Computed values

ωB97M-V//ωB97X-D3(BJ) run on gaseous GaMeEt⁻, anion of: ethyl(methyl)gallium finished: ground-state multiplicity = 1
LC-ωPBE-D3(BJ)/SMD//B3LYP-D4 run on Ti-O scission by HO2⁻(aq) (no O-O scission in the anion, TiO2 modeled as the cluster Ti(OH)3-OTi(OH)3), 3 additional explicit waters, etchant concentration 1 mol L⁻¹, via initial coordination of the entering ligand to the metal, not the lowest route located (remark: this method missed its lab check; the metal has fewer neighbors than in many solids, so may react far more easily than its film; the metal may hold too few waters; ωB97M-V's barriers on metals are below measured ones; forms with a further bridge, which can be much lower, were left out) finished: free energy of activation ΔG_act (25 °C, max. rise from reactants or any prior minimum) = 48.7 kJ mol⁻¹
PBE0-D3(BJ)/SMD//B3LYP-D4 run on the aqueous cleavage of the Si-O bond of Si(NH2)3-OSiH3 (a cluster model of silicon oxynitride) by water, 3 further explicit waters, in pure water, associative path (remark: this method missed its lab check; in ωB97M-V/SMD it lies below a neighboring minimum, so is no barrier from that side) finished: relative Gibbs energy of TS2 (2 H transfers, 25 °C, separated reactants = 0) = 57.0 kJ mol⁻¹
HSE06 at r2SCAN's lattice run on 4H-silicon carbide, H interstitial next to a native C interstitial, 4H polytype, charge +1, Cs symmetry, local vibrational mode: the 2nd highest of 6, mainly a stretch of C-C finished: ω_harm = 1589 cm^-1
HSE06 on r2SCAN geometries run on In-Ga-Zn oxide (amorphous, 2:1:2 metal atomic ratio), O atom (bonded to 1 In and 3 Zn; 3.50 Å from the defect) at an O vacancy (charge 0; the missing O was bonded to 2 In and 2 Zn; nearest metals Zn at 1.6 Å, Zn at 1.7 Å, In at 1.9 Å, In at 2.6 Å and Ga at 3.4 Å) (remark: such values missed their lab check; a learned potential made the glass) finished: ¹⁷O quadrupolar coupling constant C_Q = -2.50 MHz
r2SCAN+rVV10 run on octafluorocyclobutane adsorbed on bare Ru(0001), undissociated, 0.99 molecules/nm² (remark: this method missed its lab check) finished: E_ads (negative for stable adsorption) = -0.44 eV
harmonic transition-state theory on rev-vdW-DF2 run on reaction NiCp2* → Ni(cyclo[CCHCHCHCH])(Cp)* + H* on Ni(111) (remark: this method missed its lab check on barriers) finished: log10 of the rate constant of the forward reaction in s⁻¹ at 200 °C = 5.7, log10 of the rate constant of the forward reaction in s⁻¹ at 300 °C = 7.0, log10 of the rate constant of the forward reaction in s⁻¹ at 400 °C = 7.9, log10(k_rev/s⁻¹) at 300 °C, per site at unit coverages = -9.0, log10 of the reactive sticking coefficient at 300 °C = 0.0
r²SCAN run on β-silicon nitride (P63/m, hexagonal), N-on-Si antisite defect, spin magnetic moments of 1 and 0 μB in charge states 0 and -1, respectively, metastable in charge state -1 (remark: this method missed its lab check) finished: acceptor level (0/-) above E_v = 1.84 eV, acceptor level (0/-) below E_c = 3.15 eV